Simulation summary

Within HSE06 hybrid DFT, a neutral native P interstitial in ordered AlP0.625Sb0.375 [Amm2] (32-site supercell) is found to have a theoretical energy gap between occupied and unoccupied states of 0.000 eV.

the ruthenium aluminum boride Ru3Al2B2 [Cmmm] was studied in DFT (PBEsol), where its formation energy equals -0.48 eV/atom.

Within r2SCAN meta-GGA, an ultrathin sheet of ordered W0.6Mo0.4S2 is found to have an electron affinity χ of 4.22 eV.

Pb substituting for Sn in Y10In3Sn3 [P-62m] (1 in 6) was studied in HSE06 hybrid DFT, where its mean density of states in a window of roughly ±0.4 eV centred on EF equals 0.516 states/eV per atom.

Within HSE06 hybrid DFT, a neutral vanadium antisite on the Ta site (14-fold site) in Ta-V compound Ta4V3 [P6/mmm] (28-site supercell) is found to have a mean density of states in a window of roughly ±0.4 eV centred on EF of 0.725 states/eV per atom.

Within r2SCAN meta-GGA, a neutral Ir vacancy in IrRh [Pmmn] (32-atom cell, Ir-rich) is found to have a ΔEf of 1.90 eV.

Within HSE06 hybrid DFT, ordered Mg0.2Zn0.8Se [I-4] is found to have a theoretical minimum direct band gap of 2.579 eV.

Within PBEsol+DMFT, a sheet of RhMnSe4 [P2/m] (2 layers) is found to have a largest screened d-shell local moment in the paramagnetic phase of 3.138 Bohr magnetons and a maximum equal-time d-shell moment of 3.375 Bohr magnetons.

A neutral Ge vacancy defect (10-fold site) in barium palladium germanide BaPd6Ge4 [P-6m2] (33-atom cell, chemical potentials of the pure elements) was studied in PET-OMat-S (machine-learned potential), where its ΔEf equals 1.08 eV.

Within PET-OMat-S+D3(BJ) (machine-learned potential), Ir at the Rh position in half-Heusler RhScTe (1 out of 8) is found to have a substitution energy of 0.51 eV.

Within r2SCAN meta-GGA, a thin (110)-oriented layer of cesium lithium iron chloride Cs2LiFeCl6 (~14 Å thick) (remark: not the ground state) is found to have a VBM depth below vacuum of 6.84 eV.

Within r2SCAN meta-GGA, BaSrAl4O8 [P1] is found to have a GH of 44.36 GPa, an E_Hill of 113.6 GPa, a maximum zone-centre phonon frequency ω_max of the modelled cell of 940.2 1/cm, a polycrystalline Poisson's ratio ν (Hill average) of 0.281, a longitudinal acoustic velocity (polycrystalline average) of 6.186 km s⁻¹ and an aggregate shear-wave velocity VS of 3.417 km s⁻¹.

Within OFR2, In4Ga [P-1] (remark: doubtful: it includes the strain energy of another functional's geometry) is found to have a formation energy of 0.04 eV/atom.

Within rVV10, Se at the Te position (site 3 of 3) in ordered HfS1.25Te0.75 [Pm] (1 out of 6) is found to have a substitution energy of -0.74 eV.

Within v2-sregTM, Be4SbAsN6 [Cm] is found to have an effective mass of electrons of 0.40 mₑ.

A neutral O interstitial defect in Cr-Mn-Pt compound CrMn2Pt [P4/mmm] (32-site supercell) was studied in r2SCAN meta-GGA (remark: doubtful: the cell may not be fully relaxed), where its total spin moment ms of the cell equals 90.37 Bohr magnetons.